With r²SCAN+rVV10, we obtain for antiferroelectric PbZrO3(001) on an orthorhombic Rh2S3(100) substrate an ideal work of separation (W_sep) of 1.04 J/m2, a shortest nearest-neighbour distance across the interface of 2.19 angstrom and an interfacial dipole shift of -1.59 eV.
With r²SCAN+rVV10, we obtain for orthorhombic LaRh(010) on a hexagonal Tb(10-10) substrate an ideal work of separation (W_sep) of 1.91 J/m2, a shortest nearest-neighbour distance across the interface of 2.67 angstrom and a contact potential difference Φ(LaRh) − Φ(Tb) of -0.76 eV.
With r²SCAN+rVV10, we obtain for R-3m BaGeF6(10-10) on I4/mmm Na4OI2(001) an ideal work of separation (W_sep) of 0.19 J/m2, a shortest nearest-neighbour distance across the interface of 2.37 angstrom and an interfacial dipole shift of -0.01 eV.
With r²SCAN+rVV10, we obtain for hexagonal Hf5Al3N(10-10) on a rhombohedral BaTiO3(11-20) substrate (remark: this method failed a lab check: work of separation) an ideal work of separation (W_sep) of 1.90 J/m2.
With r²SCAN+rVV10, we obtain for tetragonal MgF2(110) on a t-HfO2(100) substrate an ideal work of separation (W_sep) of 0.88 J/m2, a shortest nearest-neighbour distance across the interface of 2.06 angstrom and an interfacial dipole shift of 1.52 eV.
Calculations on orthorhombic ZrGeTe4(010) on an α-SrTa2O6(001) substrate with r²SCAN+rVV10 yield an ideal work of separation (W_sep) of 0.39 J/m2, a shortest nearest-neighbour distance across the interface of 2.75 angstrom and an interfacial dipole shift of -0.27 eV.
Calculations on rhombohedral LiCoO2(10-14) on a tetragonal SnF4(001) substrate with r²SCAN+rVV10 yield an ideal work of separation (W_sep) of 0.58 J/m2, a shortest nearest-neighbour distance across the interface of 1.90 angstrom and an interfacial dipole shift of -2.45 eV.
Calculations on P6/mmm AlB2(10-12) on F-43m GaSb(110) with r²SCAN+rVV10 (remark: this method failed a lab check: work of separation) yield an ideal work of separation (W_sep) of 1.07 J/m2.